Formula & Symmetry & Case & Method & Remark & Result \\
\hline
NiSO4·H2O & C2/c & - & r²SCAN+U & - & mean on-site force constant Φ_ii of Ni 205 N/m; mean on-site force constant Φ_ii of H 244 N/m; mean on-site force constant Φ_ii of S 1236 N/m; mean on-site force constant Φ_ii of O 414 N/m \\
Sr3(BO3)P & P63/mmc & - & r2SCAN meta-GGA & - & O c-axis RMS displacement at 298 K 0.116 Å; rms vibrational amplitude of oxygen in a direction perpendicular to c at 298 K 0.078 Å \\
YAuO3 & No. 11 & - & r2SCAN meta-GGA & - & ε(0) 12.4 \\
Sc3P & No. 62 & - & r2SCAN meta-GGA & - & relative change in cell parameter a (%) for a relative volume change of 1% 0.17; relative change in lattice constant b (%) for a volume expansion of 1% 0.35; % change in c per 1% change in cell volume 0.48 \\
beta-BiB3O6 & P21/c & holes & HSE06 with spin–orbit coupling & - & Seebeck coefficient at 600 K and a carrier concentration of 1e+18 cm⁻³ 674 μV K⁻¹; Seebeck coefficient at 600 K and a carrier concentration of 1e+19 cm⁻³ 476 μV K⁻¹; Seebeck coefficient at 600 K and a carrier concentration of 1e+20 cm⁻³ 278 μV K⁻¹; Seebeck coefficient at 600 K and a carrier concentration of 1e+21 cm⁻³ 91 μV K⁻¹ \\
Ba2TeF2 & No. 139 & holes & r²SCAN with spin–orbit coupling & - & peak relaxation-time-normalized power factor at 300 K 23 ×10¹⁰ W/(m K² s); peak relaxation-time-normalized power factor at 600 K 51 ×10¹⁰ W/(m K² s); peak relaxation-time-normalized power factor at 900 K 72 ×10¹⁰ W/(m K² s) \\
ordered ZnSiAs0.5P1.5 & No. 5 & - & r2SCAN meta-GGA & - & largest thickness-shear coupling k² 0.1 %; thin-film piezo coefficient e31f (max.) 0.11 C/m2; energy-harvesting figure of merit FOM_max 0.1 GPa \\
Ti2Ru3Sb2 & R3m & - & r2SCAN meta-GGA & - & Fröhlich polaron constant α of conduction electrons 0.332; E_b (electron polaron) 12 meV; effective mass of the electron polaron 0.75 m_e; α_h 0.307; hole polaron stabilization energy 11 meV; polaronic hole mass 0.60 m_e \\
ordered WSe0.5S1.5 & No. 6 & at 300 K & r²SCAN+rVV10 & - & κ-weighted median phonon group velocity for transport along the most conductive direction 2.6 km s⁻¹; median phonon lifetime (heat-carrying modes, κ_max direction) 55 ps \\
tin(II) selenide & No. 107 & - & r²SCAN+rVV10 & - & polar well depth ΔE per atom (upper bound) 0.4 meV atom⁻¹; energy of the nonpolar reference structure relative to the polar phase 0.4 meV atom⁻¹ \\
Ba3Ho2Cu2PtO10 & No. 12 & - & r²SCAN and HSE06 & - & ε(0) 14.6 \\
trisodium borate & No. 14 & - & r2SCAN meta-GGA & - & heat of formation -2.14 eV atom⁻¹ \\
Ba3Hf2VO9 & No. 12 & - & r²SCAN+U & - & root mean square displacement (RMSD) of Ba along the crystallographic a axis at 298 K 0.074 Å; root-mean-square displacement of barium atoms along b at 298 K 0.074 Å; Ba c-axis RMS displacement at 298 K 0.075 Å; root mean square displacement (RMSD) of Hf along the crystallographic a axis at 298 K 0.054 Å; root-mean-square displacement of hafnium atoms along b at 298 K 0.052 Å; Hf c-axis RMS displacement at 298 K 0.053 Å \\
scheelite samarium vanadate & - & mobile electrons & r²SCAN with spin–orbit coupling & - & Seebeck coefficient at 600 K and a carrier concentration of 1e+18 cm⁻³ -827 μV K⁻¹; Seebeck coefficient at 600 K and a carrier concentration of 1e+19 cm⁻³ -628 μV K⁻¹; Seebeck coefficient at 600 K and a carrier concentration of 1e+20 cm⁻³ -430 μV K⁻¹; Seebeck coefficient at 600 K and a carrier concentration of 1e+21 cm⁻³ -235 μV K⁻¹ \\
SrAlSiN3 & No. 4 & - & r2SCAN meta-GGA & signs depend on the cell's orientation & d14 -3.4 pC/N; d16 4.1 pC/N; d21 0.7 pC/N; d22 -0.1 pC/N; d23 0.5 pC/N; d25 -0.9 pC/N \\
CaVTeO6 & No. 163 & - & r2SCAN meta-GGA & - & c_v at 298 K 0.525 J/(g K) \\